## Cd2HF3 (No. 224)
r2SCAN results
mean electron effective mass: 0.86 m_e